formula	space group	case	theory	remark	result
gas-phase reaction HfCpCl3 + cyclo[CH2SiH2CH2SiH2] → Hf(CH2SiH2CH2SiH2Cl)CpCl2	-	second reactant: a molecular model of a carbosilane ring of two Si; surface modeled: a low-k organosilicate	PBE0-D3(BJ)//ωB97X-D3(BJ)	not checked against measurements	enthalpy of reaction at 298 K -10.2 kJ mol⁻¹
oxygen-deficient ferroelectric o-phase HfO2 (Pca2_1), uncompensated, O-site vacancy fraction 1.56%	-	stress-free, Hf32O63 cell, single domain, axis 1 the long one and 3 along the polarization as counted from fluorite	HSE06	not checked against measurements	elastic stiffness coefficient c44 (Voigt notation) 99 GPa; elastic stiffness coefficient c55 (Voigt notation) 92 GPa; elastic stiffness coefficient c66 (Voigt notation) 136 GPa
InGaZnO4	P2/m	vacancy–H defect pair (V_In–H_i), Ga and Zn ordered in rows, charge -1, spin 1/2, on the In site with 6 O at a mean 2.19 Å, about Cs symmetry, nucleus: In with 6 O at 2.12 to 2.27 Å, 3.99 Å from the atom with the most spin, mean of 2 alike	DD-PBE0 on HSE06 geometries	the isotropic part lacks core polarization	isotropic hyperfine coupling constant a_iso for ¹¹⁵In -3.22 MHz; axial component of the ¹¹⁵In hyperfine tensor, (A∥ − a_iso)/2 0.25 MHz
[Ag(NH2OH)(H2O)3]⁺(aq) ⇌ [Ag(NH2OH)(OH)](aq) + 2 H2O + H⁺(aq)	-	ligand, in any protonation state: hydroxylamine	PBE0-D3(BJ)/SMD//B3LYP-D4 with no outer waters and a literature proton hydration energy	the same calculation in ωB97M-V/SMD missed its lab check; the method's mean absolute error on like measurements is 4.1 log units	pK_a at 25 °C 9.9
W5Si3	I4/mcm	oxygen displaced off-center from the tungsten lattice site, the 16k W site	r²SCAN	-	ΔV_rel, 192-site supercell 1.4 Å^3; nearest defect atom–Si distance 1.64 Å; distance of the O defect atom from the centre of its site 1.10 Å; Bader charge of the O defect atom -1.46 e
a 6-atom Co cluster on Si(111), with one CH3 on each top Si atom	-	lowest form found, unreacted with the surface	PBEsol	the same calculation in r2SCAN+rVV10 missed its lab check; a larger cell may hold a lower, longer shape; rests on an intact structure that is metastable against reacting with the surface	energy per metal atom referenced to the bulk phase of the metal 2.45 eV; per-atom atomization energy of the supported cluster, to free atoms and the bare surface 3.37 eV; fragmentation energy into adsorbed clusters of 3 and 3 atoms -7.96 eV
BCl3 on clean β-Si3N4(0001)	-	coverage 0.67 per nm², intact	r2SCAN+rVV10	not checked against measurements; the surface is metastable, as it has a lower form; at best metastable, as a reacted form is lower in r2SCAN+rVV10	Ead (negative values indicate attraction to the surface) -1.81 eV
Si5H12 on unpassivated, bare Cu(111)	-	coverage 1.14 per nm², reacted: split into Si5H11 (on Cu) and H (on Cu), 1 Si-H bond opened	rev-vdW-DF2	the same calculation in r2SCAN+rVV10 missed its lab check; other products may be lower	reactive chemisorption energy, gas-phase reference (negative = exothermic) -2.22 eV
Co_2 cluster on the clean distorted cubic TaN(100) surface	-	lowest flat-lying form	PBEsol	a soft, vacancy-free slab, unlike the real crystal	shortest Co-Co internuclear distance in the cluster 2.32 Å; shortest interatomic distance to N in the surface 1.77 Å; cluster net charge from Bader analysis -0.32 e; Σm_Hirshfeld over the cluster atoms (spin only) 1.2 μ_B; cluster/support interaction energy with the isolated cluster kept at its adsorbed geometry (positive for attraction) 6.13 eV
wurtzite AlN co-doped with Sr (4.17% of cation sites) and Ti (4.17% of cation sites)	-	stress-free, one quasi-random Al44Sr2Ti2N48 cell	PBEsol	-	static dielectric tensor component ε11 = ε22 at constant strain (3 ∥ c) 9.05; static relative permittivity εr along c at constant strain 11.46
SiO2 on Si(111) (model 2)	-	Si dangling bond (backed by three Si, a centre of the Pb family) near the interface, 1.1 Å into the Si from interface 2	r²SCAN	one site in one model; one charge is only metastable; the same calculation in HSE06 failed its lab check	defect level (+1/0) above EV of silicon -0.11 eV
tetragonal (P4mm) PbTiO3(001) sandwiched between short-circuited Pt(001) electrodes	-	16 cation planes thick, ending in TiO2 below and PbO above, fcc Pt strained to fit the film, abrupt single-domain model	LDA on r2SCAN+rVV10 geometries	not checked against measurements; a band edge is near the Fermi level in r2SCAN+rVV10, so carriers may spill into the film; such voltages were far off in lab checks, mostly with the wrong sign	built-in bias from the top-minus-bottom electron barrier difference at zero electric displacement 0.56 V
(100) 180° domain wall in orthorhombic Pca21 HfO2	-	with the tetragonal pattern reversed and the polar layers in register	HSE06 on r2SCAN+rVV10 geometries	not checked against measurements	wall energy 317.5 mJ/m²; coherent wall-motion barrier per step with O passing through the cation plane 31.5 mJ/m²
TiSi2	Cmcm	C interstitial defect (C_i)	r²SCAN	-	ΔV_rel, 216-site supercell 10.7 Å^3; nearest defect atom–Si distance 1.89 Å; Bader charge of the C defect atom -2.61 e
adsorbed HF on a bare α-Al2O3 (0001) surface	-	coverage 0.73 per nm², reacted: split into F (on Al) and H (on O), 1 F-H bond opened	r2SCAN+rVV10	-	nonlocal vdW term of the adsorption energy -0.06 eV
clean Si-Co-Si trilayer-terminated CoSi2(111)	-	O atom (in OH; bonded to H, and to Si of the surface) of reacted HCOOH (split into OH (on Si) and CHO (on Co and Si)), coverage 0.91 per nm²	RPBE ΔSCF on r2SCAN+rVV10 geometries	its lab check passed, but had no case like this; other products may be lower	O 1s binding energy (referenced to the Fermi level, calibrated to one measured line) 531.25 eV
rearranged form of amorphous SiO2 with F	-	one impact of a neutral 15 eV Ar atom, incident along the normal, aimed at a point 0.1 Å from the highest Si atom, on a line that passes 0.89 Å from F 0.8 Å above the top and 0.10 Å from Si 0.4 Å below the top, slab at 0 K, depths below the host's highest atom, negative above it	r2SCAN molecular dynamics	one trajectory, not a mean; a learned potential made the glass	projectile depth at 89.9 fs -1.56 Å; projectile depth at 110.9 fs -1.92 Å
superlattice of alternating rutile TiO2 and SiO2 layers in the (100) orientation	-	2 and 1 cation planes in turn, stress-free, space group Pnnm, the ideal rutile cell's axes	LDA	not checked against measurements	a-axis lattice constant 4.453 Å; b 4.436 Å; lattice parameter c 2.830 Å; volume per formula unit 27.95 Å^3
m-ZrO2	-	Cr substitutional on Zr (Cr_Zr), net spin 2 μB at charge 0 and 3 μB at charge -1	HISS	this method missed its lab check	acceptor ionization energy (0/1-) 1.66 eV; acceptor level (0/1-) below Ec 4.48 eV
Si2N2O	Cmc21	Si monovacancy (V_Si), net spin 1 μB at charge +1 and 0 μB at charge 0	r²SCAN	from an extrapolated curve; such barriers missed their lab check, and real ones can be far lower	classical activation energy for hole capture at charge 0, from the CC diagram 0.01 eV; Marcus barrier height for hole trapping at the defect with charge 0 0.02 eV
the aqueous cleavage of the Ge-H bond of GeH(GeH3)F-H (a cluster model of germanium) by HF	-	3 further explicit waters, etchant at 1 mol/L, associative path	PBE0-D3(BJ)/SMD//B3LYP-D4	this method missed its lab check; the change with temperature is unreliable; ωB97M-V's barriers for Ge and SiGe are far above those from measured etch rates	log₁₀(k_TST/s⁻¹) per bond (80 °C, [etchant] = 1 M) -6.1
reaction Ru(C6H6)(chd)(g) + 1/3 O3(g) → Ru(s) + 2 C6H6(g) + H2O(g)	-	chd: 1,3-cyclohexadiene	ωB97M-V with measured sublimation enthalpies	this method missed its lab check	ΔH(298 K) of reaction -4.55 eV
4H-SiC	-	Ge–vacancy defect pair (Ge_Si–V_Si), in the lowest form on its migration path	HSE06	a rival form or path lies close; the pair may not be bound; not checked against measurements	relaxation volume in charge state 0 -6.2 Å^3
gas-phase dipolar dissociation e⁻ + PO → P⁺ + O⁻ + e⁻	-	-	ωB97M-V//ωB97X-D3(BJ)	not checked against measurements	thermodynamic threshold energy at 0 K 15.01 eV
ZnO	P63mc	fluorine on an oxygen site at an I2-type (0001) stacking fault, charge +1	r²SCAN	not checked against measurements	dopant segregation energy at the site closest to the fault plane, taken from the side of the polar fault with the lower dopant energy, negative values meaning segregation is favored 0.064 eV; minimum segregation energy over sites near the planar fault, for the side of the polar fault on which the defect has the lower energy, negative if bound to the fault 0.000 eV
non-crystalline Ga2O3	-	Ga atom (bonded to 5 O; 3.38 Å from the defect) at an O vacancy holding two H (charge 0; as two H on metals; the missing O was bonded to 3 Ga; nearest metals Ga at 1.8 Å, Ga at 1.8 Å, Ga at 2.5 Å, Ga at 3.1 Å and Ga at 3.5 Å)	r²SCAN	not checked against measurements; a learned potential made the glass; with the core hole its sign may differ	initial-state Ga 1s core-level binding energy shift relative to the Ga average in the defect-free film 0.13 eV; Ga 1s binding energy shift in the initial-state approximation, relative to the same atom without the defect 0.16 eV
gas-phase reaction GeCl3(OiPr) → GeHCl3 + Me2CO	-	-	PBE0-D3(BJ)	-	size of the imaginary frequency along the reaction coordinate at the transition state 672 1/cm; length of the C-H bond being cleaved at the first-order saddle point 1.543 Å; length of the Ge-O bond being cleaved at the first-order saddle point 1.995 Å; length of the incipient Ge-H bond at the first-order saddle point 1.658 Å
wurtzite GaN with Ca on 4.17% of the cation sites and Si on 4.17% of the cation sites	-	stress-free, one quasi-random Ga44Ca2Si2N48 cell	LDA	not checked against measurements	longitudinal acoustic velocity along c (open circuit) 8.03 km s⁻¹
third transition state in the aqueous cleavage of the Si-N bond of Si(NHSiH3)(OSiH3)(OH)-NHSiH3 (a cluster model of silicon oxynitride) by F⁻	-	3 further explicit waters, etchant at 1 mol/L, associative path; at this point: Si-N breaks and H transfer	B3LYP-D4/C-PCM	-	Si(central)–N(leaving) bond length 2.095 Å; imaginary frequency magnitude 681 1/cm
the gas-phase dissociation TaF5(py)⁺ → TaF4(py)⁺ + F	-	py: pyridine	ωB97M-V//ωB97X-D3(BJ)	not checked against measurements	D(0 K) 2.06 eV
the reaction CHCHCHCHCHCC* + O* → CCHCHCHCHCC* + OH* on Mo(110)	-	-	harmonic transition-state theory on RPBE//rev-vdW-DF2	-	log10 of the site-normalized forward rate constant in s⁻¹ at unit coverages, 200 °C -3.6; log10 of the site-normalized forward rate constant in s⁻¹ at unit coverages, 300 °C -0.7; log10 of the site-normalized forward rate constant in s⁻¹ at unit coverages, 400 °C 1.3; base-10 logarithm of the per-site reverse rate constant in s⁻¹ at 300 °C and unit coverages 6.4
H diffusion along the Σ7(321)[-111] STGB in fcc Rh	-	-	PBEsol	the same calculation in r2SCAN missed its lab check	ΔE for moving the solute from its most stable bulk Rh site to the segregation site (negative = downhill) -0.26 eV